Calculated properties

Calculations on F2Lu2OSe in R-3m (on the lattice of La2OSeF2) with AM05 yield a calculated direct gap Eg,dir of 1.646 eV. Calculations on BiSb3Ti4Zr4 in Amm2 with r2SCAN yield an enthalpy of formation of -0.46 eV per atom. With PBEsol, we obtain for ordered Si0.5Ge0.5 in C2/m (at 2 GPa) a mean atomic volume of 20.8 Å3/atom. Calculations on LiPdSiY in F-43m with PET-OMat-S (machine-learned potential) yield a vL (polycrystal) of 5.050 km s⁻¹, a shear sound speed (polycrystalline) of 2.544 km s⁻¹ and an elastic-constant Debye temperature TD of 331.5 K. Calculations on CoPt4 in I4/m with PBEsol+DMFT yield a highest long-lived on-site d-electron moment in the paramagnetic (PM) phase of 1.663 μB, a maximum short-time (τ = 0) d-shell moment of 1.927 μB and a mass enhancement factor of 2.792. Calculations on F2HTl in R-3m (-1% uniaxial strain along [0001]) with PBEsol yield a calculated direct gap Eg,dir of 4.431 eV. Calculations on Bi3SbTe6 in Pm with r2SCAN+D3(BJ) yield a mean atomic volume of 34.5 Å3/atom. Calculations on half-Heusler TiIrAs in F-43m (+1% biaxial strain in the (001) plane) with vdW-DF-C09 yield a strain energy Es of 2.137 meV per atom and a mean in-plane stress (negative in compression) of 2.036 GPa. With r2SCAN, we obtain for BaCu2SrZn2 in P-3m1 an enthalpy of formation of -0.12 eV per atom. Experiment gives unstrained CaF2 (fluorite, Fm-3m) a smallest direct gap of 11.7 eV (single crystal, Γ15-Γ1 interband transition, above exciton peak, reflection spectra). With PBEsol, we obtain for cubic calcium fluoride (+2.25% shear strain between [001] and [110]) a calculated direct gap Eg,dir of 7.496 eV. With PBEsol, we obtain for AsPt2 in I4/mmm a volumetric mass density of 15.11 g cm⁻³, an average nearest-neighbour interatomic distance of 2.580 Å, a lattice parameter a of 3.869 Å, a lattice parameter c of 6.830 Å and a mean distance between the platinum site and the 9 closest atoms of 2.742 Å. Calculations on Cu3S2 in R32 (on the lattice of Pd3S2) with HSE06 yield a lowest zone-centre optic mode frequency (negative when imaginary) of 79.56 cm-1. Calculations on La2PtSi3 in Imm2 with PBEsol yield a mean atomic volume of 21.2 Å3/atom. With PBEsol+SOC, we obtain for CuF6PdRb2 in Fm-3m an electronic density of states near the Fermi level (within about 0.2 eV) of 0.376 states/eV per atom and a maximum local spin moment of 0.007 μB. With r2SCAN, we obtain for CoCrPd2 in P4/mmm (remark: without LO-TO splitting) a highest phonon wavenumber at q = 0 (without LO–TO splitting) of 245 cm-1. Calculations on ordered Mg0.75Hg0.25Te in P-43m with revPBE0 (remark: doubtful: it includes the strain energy of another functional's geometry) yield a mixing energy relative to HgTe and MgTe in the F-43m structure of 4.831 meV per atom. With HISS+SOC, we obtain for Au2CuNb3Zn6 in Cmmm (-3.6% uniaxial strain along [010]) a calculated Eg of 0.00 eV. Calculations on In3Sc2Te6Y in C2/m with PBEsol (remark: without LO-TO splitting) yield a highest phonon wavenumber at q = 0 (without LO–TO splitting) of 224 cm-1. With PBEsol, we obtain for silver(III) oxide in Fdd2 an incompressibility of 92 GPa. Calculations on Al2Te5 in Cmc21 (+1% biaxial strain in the (001) plane) with optB88-vdW yield a calculated direct gap Eg,dir of 1.161 eV. With HSE06, we obtain for delta-AuSn in P63/mmc (-0.5% uniaxial strain along [11-20]) a lowest zone-centre optic mode frequency (negative when imaginary) of 50.51 cm-1. With r2SCAN, we obtain for ordered Rb2Se0.5Te0.5 in R-3m (-3.6% biaxial strain in the (11-20) plane) a calculated Eg of 2.22 eV. With rVV10, we obtain for S3SeSnV in P3m1 (on the lattice of VPtS3Se) a calculated Eg of 0.00 eV. With r2SCAN, we obtain for Ca2CdCsO4Rb in Cm a mean atomic volume of 20.0 Å3/atom.